Computed values

intermetallic Be5Pt [F-43m] | DFT (PBEsol) | computed band gap E_g 0.2 eV